Calculated properties

Task: estimate the PBEsol (partly with r2SCAN force constants) + T-matrix result for a vanadium-for-Zn substitution in zincite (ZnO) (net charge +3 e) (remark: not checked against measurements; the defect's scattering is probably a little low; a charged defect's resonance can depend on the cell's size).
Answer: lowest phonon scattering resonance frequency (sharp or broad) from phase-shift analysis 2.4 THz

Task: estimate the RPBE result for Cr segregant at the coincidence interface between Rh(111) and β-Si₃N₄(0001) (areal solute density 1/1.56 nm⁻², commensurate 25:3 surface cells, θ = 30°, ε(Si₃N₄) = 2%, 2%) (remark: the same calculation in r2SCAN missed its lab check; an idealized interface, with no sites tried inside the Si3N4; the fracture surfaces are metastable; includes a transfer of charge that parted faces wouldn't have).
Answer: free-surface minus interface segregation energy per solute atom (Rice-Wang, negative = embrittling), with the solute on the Si₃N₄ fracture surface 1.13 eV

Task: estimate the DD-r2SCAN + one-dimensional multiphonon theory with HSE06 coupling result for a C-for-O substitution in ferroelectric orthorhombic HfO₂ (4-coordinate O site, mean O–Hf bond length 2.18 Å, spin-only moments 0 μB (charge +2) and 1 μB (charge +1), charge +1 in a higher-lying local minimum) (remark: it has rearranged away from the named sites; from an extrapolated curve; such values missed their lab check badly, and real capture can be far faster).
Answer: direct multiphonon-emission cross section for conduction-band electron capture at 300 K, q = +2 1.9e-15 cm²

Task: estimate the PBEsol on r2SCAN+rVV10 geometries result for a shorted FeCAP made of (111)-oriented Pca21 HfO₂ and Ru(0001) electrodes (6 cation planes thick, hcp Ru strained to fit the film, abrupt single-domain model, polarization counted from cubic fluorite, with 1/2 N added for each outermost cation at its top interface, polarized toward the top interface) (remark: the same calculation in HSE06 missed its lab check).
Answer: electron injection barrier at the electrode from which the polarization points away 1.88 eV, n-type Schottky barrier with polarisation pointing towards the interface 2.20 eV, hole barrier height for polarization directed away from the interface 2.52 eV and hole Schottky barrier height with polarization pointing toward the interface 2.20 eV

Q: What does PBE0-D3(BJ)//ωB97X-D3(BJ) give for the homogeneous gas-phase protolytic reaction between TaHCl₄ and H₂ producing TaH₂Cl₃ and HCl (remark: the same calculation in ωB97M-V missed its lab check on transition metals' reaction enthalpies)?
A: The enthalpy of reaction at 298 K is 133.0 kJ/mol.

Task: estimate the DFT-HSE06 result for Fe on Ga's site next to Zn on Ga's site in wurtzite GaN (space group P63mc) (charge 0, spin 2, about C1 symmetry, nucleus: Ga with 4 N at 1.94 to 1.97 Å, 3.2 Å from the atom with the most spin).
Answer: ⁶⁹Ga quadrupole coupling constant 12.7 MHz, quadrupole asymmetry parameter 0.09, Voronoi spin population of the atom 0.015 electrons, local s-channel spin population (PAW-sphere projection) 0.005 electrons, l = 1 component of the spin population in the atom's PAW sphere 0.013 electrons and integrated d spin density inside the atomic PAW sphere -0.001 electrons

Q: What does DFT-r2SCAN give for a Zn atom (bonded to 4 O; 3.98 Å from the defect) at an O vacancy (charge +2; the missing O was bonded to 1 In, 1 Ga and 1 Zn; nearest metals Ga at 1.9 Å, Zn at 2.0 Å, In at 2.6 Å, Ga at 3.3 Å and Ga at 3.3 Å) in amorphous In-Ga-Zn oxide (In:Ga:Zn = 2:1:2) (remark: not checked against measurements; a learned potential made the glass; includes a lasting rearrangement of the glass; without the cell's charged background, about 0.2 eV higher per unit of positive charge; with the core hole its sign may differ)?
A: The initial-state Zn 1s core-level binding energy shift relative to the Zn average in the defect-free film is -0.14 eV and the Zn 1s binding energy shift in the initial-state approximation, relative to the same atom without the defect is 0.01 eV.

Task: estimate the r2SCAN-D4/SMD//B3LYP-D4 result for the aqueous cleavage of the Sc-N bond of ScF2(H2O)-NHSc(OH)2(H2O) (a cluster model of ScN) by H3PO4 (3 further explicit waters, etchant at 1 mol/L, an alternative to the lowest path found, a path on which the metal first binds the new group) (remark: this method missed its lab check; the metal has fewer neighbors than in many solids, so may react far more easily than its film; the metal may hold too few waters; ωB97M-V's barriers on metals are below measured ones; forms with a further bridge, which can be much lower, were left out).
Answer: overall free-energy barrier ΔG‡ (25 °C, largest climb from the reactants or any earlier minimum) 53.9 kJ/mol

Task: estimate the LAK on r2SCAN geometries result for an In atom (bonded to 6 O; 2.41 Å from the defect) at an O vacancy holding one H (charge -1; as H on metal; the missing O was bonded to 3 In and 1 Ga; nearest metals Ga at 2.0 Å, In at 2.3 Å, In at 2.3 Å, In at 2.4 Å and Ga at 2.8 Å) in a-In–Ga–Zn–O with cation ratio In:Ga:Zn = 2:3:1 (remark: such values missed their lab check, which had only other elements; a learned potential made the glass; it may ionize in a larger cell; metals trap two of the electrons, and in HSE06 such forms are almost never as stable as charge +1; includes a lasting rearrangement of the glass).
Answer: nuclear quadrupole interaction constant C_Q(¹¹⁵In) 258 MHz

Q: What does harmonic transition-state theory on RPBE//rev-vdW-DF2 give for the reaction Ta(Cp)* → Ta* + (Cp)* on Si-terminated TaSi2(10-12) precovered with 15.7 Si per nm² (1.53 nm² cell) (remark: the surface itself rearranges; the layer rearranges into a lower form than its reference; an adsorbed state may be short-lived; the layer has a lower arrangement that the search missed; the layer is metastable; DFT didn't follow the whole path)?
A: The log₁₀(k_−1/s⁻¹), reverse step, per site with θ = 1 for each reacting adsorbate, T = 300 °C is -2.3.

Task: estimate the DFT-r2SCAN result for F-43m GaAs containing 6.9×10²⁰ cm⁻³ of B_Ga defects (3.12% of Ga sites) (periodically repeated neutral dopants, lattice constants fixed at the undoped r2SCAN values, no SOC) (remark: not checked against measurements).
Answer: relative conduction band velocity at EF assuming one electron per dopant (doped over undoped, with the dopant-array band-folding correction) 0.98, fraction of spectral weight remaining in the unfolded conduction band at the one-electron-per-dopant filling level 85 %, B character of the CB (at EF for 1 e⁻ per dopant) 3.9 % and site-projected conduction-band weight (replaced atom, before doping, at the level reached with one electron per dopant) 1.9 %

Task: estimate the HSE06 on r2SCAN+rVV10 geometries result for an NbOI2-type monolayer of TiOF2 (relaxed from a polar start) (remark: not checked against measurements; the polar form is unstable; another form is lower than the polar one).
Answer: in-plane electric polarisation (P_2D) 235 pC/m and mean effective charge of a metal cation over its polar off-centre shift 9.1 e

Task: estimate the DFT-r2SCAN result for an Ir-for-Zr substitution in m-ZrO₂ (M_tot = 2 μ_B at q = +1, M_tot = 1 μ_B at q = 0) (remark: the spin is unsure; this method missed its lab check).
Answer: transition level ε(+1/0) measured from the VBM 1.23 eV and transition level ε(+1/0) measured down from the CBM 2.93 eV

Task: estimate the rev-vdW-DF2//r2SCAN+rVV10 result for the reaction Zn-O-H* + TiCl4 → Zn-O-TiCl3* + HCl (next cycle's ligand exchange; following O-H* + ZnMe2 → O-ZnMe* + CH4 and then O-ZnMe* + H2O → O-Zn(OH)* + CH4; the grafted Zn is bonded to one O and one OH of the surface) on α-cristobalite SiO₂(101) surface with 4.9 single silanol groups/nm² (periodic cell with a 1.63 nm² cross section) (remark: r2SCAN+rVV10 missed its lab check on barriers; other bonds change too).
Answer: energy barrier from the path's initial state 0.87 eV, ΔE‡ relative to separated reactants -0.44 eV, backward activation energy from the adsorbed product complex 0.16 eV and largest energy rise from any state to any later state along the reaction coordinate, including product desorption 0.99 eV

Q: What does harmonic transition-state theory on optB88-vdW//rev-vdW-DF2 give for the splitting of surface-bound CH₃CH(CH₃)OH into surface-bound CH₃CH(CH₂)OH and one hydrogen adatom on rhodium (111) precovered with methylcyclopentadienyl at an areal density of 1.9 nm⁻² (simulation cell of 1.57 nm² in the surface plane) (remark: the same calculation in rev-vdW-DF2 missed its lab check on clean surfaces' barriers; may be too fast, as any rise to the separated fragments isn't counted)?
A: The log10(kf/s⁻¹) at 200 °C is 4.8, the log10(kf/s⁻¹) at 300 °C is 6.1 and the log10(kf/s⁻¹) at 400 °C is 7.0.

Q: What does a mean-field microkinetic model on rev-vdW-DF2 (worse than guessing on published processes) give for thermal ALD of Ni2Al3 on Al-terminated Ni2Al3(10-11) from Ni(iPr-amd)2, then AlH(CH3)2 (doses: 10 Pa for 2 s then 100 Pa for 10 s, with 5 s purges, iPr-amd: N,N'-diisopropylacetamidinate) (remark: this model missed its lab check; the precursor already loosens a ligand as it lands; the model has no sink for the precursor's carbon, so any that stays limits growth; the cycles deposit an excess of the co-reactant's metal, with solid AlN favoured; the co-reactant alone keeps depositing its own metal)?
A: The net Al GPC at 100 °C is 140 atoms/nm², the net Ni GPC at 100 °C is 0.015 atoms/nm², the net Al GPC at 300 °C is 630000 atoms/nm² and the net Ni GPC at 300 °C is 0.00 atoms/nm².

Task: estimate the DD-PBE0 on HSE06 geometries result for a complex of a Ga substitutional and the Cr interstitial in diamond cubic Si (charge 0, spin 5/2, about C3v symmetry, nucleus: Si with 4 Si at 2.32 to 2.35 Å, 4.82 Å from the atom with the most spin, mean of 3 alike) (remark: the isotropic part lacks core polarization).
Answer: Si-29 contact hyperfine constant -5.91 MHz and ²⁹Si anisotropic HFCC A_aniso (A∥ = A_iso + 2A_aniso) -0.44 MHz

Q: What does RPBE//rev-vdW-DF2 give for the reaction I2* → 2 I* on Al-terminated D023-ZrAl3(110) (remark: not checked against measurements)?
A: The ΔrE for separately adsorbed species is -2.28 eV.

Task: estimate the r2SCAN on r2SCAN+rVV10 geometries result for the reaction Ge-Ge + H2 → Ge-H + H-Ge of one molecule with one Ge-Ge bond in GeSe with an amorphous structure (for one 2.72 Å bond taken as typical, between an attacked Ge with 2 Se and 1 Ge nearest neighbours and a leaving Ge with 2 Se and 2 Ge at 114°, 115° and 127° to the bond) (remark: barely checked against measurements; a learned potential made the glass; probably about 0.2 eV too low, to judge by coupled cluster on molecules).
Answer: TS energy (relative to the isolated molecule and bare glass) 1.25 eV and activation barrier ΔE‡ referenced to the molecule's most stable precursor state at the bond 1.14 eV

Task: estimate the RPBE//r2SCAN+rVV10 result for the reaction Te (adatom) + P (top layer) → Te (top layer) + P (adatom) (incorporation of an adatom) on clean GaP(110) (1.25 nm² cell) (remark: not checked against measurements).
Answer: energy of incorporation, negative if favored 0.25 eV

Q: What does transition-state theory with Eckart tunneling on ωB97M-V//ωB97X-D3(BJ) give for the gas-phase reaction MoH2Cp2 + Si(OOH)(OSiH3)3 → MoH(OOSi(OSiH3)3)Cp2 + H2 (second reactant: a molecular model of a hydroperoxide; surface modeled: silica) (remark: not checked against measurements; another of the model's groups binds in the highest saddle, which may lie too low)?
A: The log10 per-collision reaction probability (HPL, 100 °C) is -24.7, the log10 per-collision reaction probability (HPL, 200 °C) is -21.0, the log10 per-collision reaction probability (HPL, 300 °C) is -18.5 and the log10 per-collision reaction probability (HPL, 400 °C) is -16.8.

Q: What does RPBE//rev-vdW-DF2 give for the reaction SiHCl3* → SiHCl2* + Cl* on Ni/Si-terminated NiSi(111) precovered with 7.8 Ni per nm² (1.16 nm² cell) (remark: the clean surface was searched harder than the layer; only an estimate, as no saddle converged; it binds differently on the clean surface)?
A: The difference in gas-referenced transition-state energy between the covered and clean surfaces (covered − clean) is -1.48 eV.

Task: estimate the r2SCAN+rVV10 result for the band of the antisymmetric Ru-O stretch of O bonded to Hf and three Ru (2 modes per cell) at the reacting site after the step Hf(NMe2)4 → Hf(NMe2)3* + NMe2* on Ru(0001)-(2×2)-O (hcp hollow, 1/4 ML) (lateral cell size 1.0 nm²) (remark: such values missed their lab check in r2SCAN+rVV10; the product may have lower forms).
Answer: harmonic wave number of the lowest-energy mode in the band 353 cm^-1 and harmonic wavenumber of the highest mode in the band 363 cm^-1

Task: estimate the transition-state theory on r2SCAN+rVV10 result for the reaction Ta-O + H2S → Ta-SH + H-O of one molecule with one Ta-O bond in amorphous Ta2O5 (at one 2.01 Å bond picked for a low transition state, with the attacked Ta bonded to 5 O, and the leaving O to 3 Ta at angles of 100° and 141° to the bond) (remark: not checked against measurements; a learned potential made the glass; the search is unsure in glasses with a metal; rough, as the saddle's unstable mode wasn't resolved; the attacked bond doesn't fully break; the product is barely a minimum; no tunnelling or back reaction).
Answer: lg k at 400 °C (rate constant k in s⁻¹, reactant molecule already beside the bond) 7.2, log₁₀ k_eff (effective rate per bond in s⁻¹, equilibrium with 1 bar gas, 400 °C) -1.5, lg k at 900 °C (rate constant k in s⁻¹, reactant molecule already beside the bond) 9.5 and log₁₀ k_eff (effective rate per bond in s⁻¹, equilibrium with 1 bar gas, 900 °C) 1.1